Calculated properties

When a 5-atom Bi cluster on Rh(111) (lowest form found, unreacted with the surface) is calculated with RPBE (remark: the same calculation in r2SCAN+rVV10 missed its lab check; a larger cell may hold a lower, longer shape), the cluster binding energy per atom vs. separated adatoms on the surface (positive = bound) is -0.09 eV, the single-atom removal energy, referenced to an isolated adatom on the surface is -0.25 eV and the mean adsorption energy per atom relative to free atoms (positive = exothermic) is 3.55 eV.

When a 3-atom In cluster on monolayer MoSe2 (lowest form found, unreacted with the surface) is calculated with GGA-PBEsol (remark: the same calculation in r2SCAN+rVV10 missed its lab check), the cluster binding energy per atom vs. separated adatoms on the surface (positive = bound) is 0.37 eV, the single-atom removal energy, referenced to an isolated adatom on the surface is 0.75 eV and the mean adsorption energy per atom relative to free atoms (positive = exothermic) is 1.58 eV.

When the clean NiAl(110) surface with an adsorbed W_2 cluster (most favorable adsorption geometry found, cluster unreacted with the surface) is calculated with r2SCAN+rVV10 (remark: this method missed its lab check), the cluster binding energy per atom vs. separated adatoms on the surface (positive = bound) is 0.80 eV, the single-atom removal energy, referenced to an isolated adatom on the surface is 1.60 eV, the E/atom above the bulk metal is 3.34 eV and the mean adsorption energy per atom relative to free atoms (positive = exothermic) is 5.01 eV.

When Nb_6/1T-HfS₂ (monolayer) (most favorable adsorption geometry found, cluster unreacted with the surface) is calculated with HSE06+D3(BJ)//r2SCAN+rVV10 (remark: the same calculation in r2SCAN+rVV10 missed its lab check; rests on an intact structure that is metastable against reacting with the surface), the cluster binding energy per atom vs. separated adatoms on the surface (positive = bound) is 0.34 eV, the mean adsorption energy per atom relative to free atoms (positive = exothermic) is 5.01 eV and the energy required to break up into separate 4- and 2-atom clusters on the surface is 1.19 eV.

We ran RPBE on the clean ZrN(100) surface with an adsorbed Fe_2 cluster (most favorable adsorption geometry found, cluster unreacted with the surface) (remark: the same calculation in r2SCAN+rVV10 missed its lab check) and found that its cluster binding energy per atom vs. separated adatoms on the surface (positive = bound) is 0.33 eV, its single-atom removal energy, referenced to an isolated adatom on the surface is 0.67 eV, its E/atom above the bulk metal is 1.59 eV and its mean adsorption energy per atom relative to free atoms (positive = exothermic) is 2.68 eV.

We ran HSE06+D3(BJ)//r2SCAN+rVV10 on Ag_2/1T-SnS₂ (monolayer) (most favorable adsorption geometry found, cluster unreacted with the surface) (remark: the same calculation in r2SCAN+rVV10 missed its lab check; the program warned about an electronic state) and found that its cluster binding energy per atom vs. separated adatoms on the surface (positive = bound) is -0.12 eV, its single-atom removal energy, referenced to an isolated adatom on the surface is -0.25 eV and its mean adsorption energy per atom relative to free atoms (positive = exothermic) is 1.44 eV.

We ran GGA-PBEsol on a 6-atom Zn cluster on Ti(0001) (lowest form found, unreacted with the surface) (remark: the same calculation in r2SCAN+rVV10 missed its lab check; a larger cell may hold a lower, longer shape; the program warned about an electronic state; the slab's magnetism may be an artefact) and found that its cluster binding energy per atom vs. separated adatoms on the surface (positive = bound) is 0.13 eV, its single-atom removal energy, referenced to an isolated adatom on the surface is 0.21 eV, its E/atom above the bulk metal is -0.41 eV, its mean adsorption energy per atom relative to free atoms (positive = exothermic) is 1.99 eV, its energy required to break up into separate 4- and 2-atom clusters on the surface is 0.35 eV and its energy required to break up into separate 3- and 3-atom clusters on the surface is 0.36 eV.

We ran r2SCAN+rVV10 on a 6-atom Zn cluster on Co(0001) (lowest form found, unreacted with the surface) (remark: this method missed its lab check; a larger cell may hold a lower, longer shape) and found that its cluster binding energy per atom vs. separated adatoms on the surface (positive = bound) is 0.15 eV, its E/atom above the bulk metal is -0.23 eV, its mean adsorption energy per atom relative to free atoms (positive = exothermic) is 1.91 eV, its energy required to break up into separate 4- and 2-atom clusters on the surface is 0.66 eV and its energy required to break up into separate 3- and 3-atom clusters on the surface is 0.67 eV.

We ran r2SCAN+rVV10 on a 3-atom Bi cluster on bare β-Mo2N(001) (lowest form found, unreacted with the surface) (remark: this method missed its lab check; the slab's magnetism may be an artefact) and found that its cluster binding energy per atom vs. separated adatoms on the surface (positive = bound) is -0.48 eV, its single-atom removal energy, referenced to an isolated adatom on the surface is -0.04 eV and its mean adsorption energy per atom relative to free atoms (positive = exothermic) is 3.71 eV.

When an adsorbed magnesium cluster of 2 atoms on clean monoclinic HfO₂(1̄11) (most favorable adsorption geometry found, cluster unreacted with the surface) is calculated with HSE06+D3(BJ)//r2SCAN+rVV10 (remark: the same calculation in r2SCAN+rVV10 missed its lab check; rests on an intact structure that is metastable against reacting with the surface), the cluster binding energy per atom vs. separated adatoms on the surface (positive = bound) is 0.01 eV and the single-atom removal energy, referenced to an isolated adatom on the surface is 0.01 eV.

When Bi cluster with 4 atoms on Ir(111) (most favorable adsorption geometry found, cluster unreacted with the surface) is calculated with RPBE (remark: the same calculation in r2SCAN+rVV10 missed its lab check), the cluster binding energy per atom vs. separated adatoms on the surface (positive = bound) is -0.16 eV, the single-atom removal energy, referenced to an isolated adatom on the surface is -0.32 eV, the mean adsorption energy per atom relative to free atoms (positive = exothermic) is 3.48 eV and the energy required to break up into separate 2- and 2-atom clusters on the surface is -0.44 eV.

We ran r2SCAN+rVV10 on Fe cluster with 3 atoms on Pt(111) (most favorable adsorption geometry found, cluster unreacted with the surface) (remark: this method missed its lab check; includes a change of the slab's own moment; the program warned about an electronic state) and found that its cluster binding energy per atom vs. separated adatoms on the surface (positive = bound) is -0.03 eV, its single-atom removal energy, referenced to an isolated adatom on the surface is 0.03 eV, its E/atom above the bulk metal is 0.24 eV and its mean adsorption energy per atom relative to free atoms (positive = exothermic) is 4.65 eV.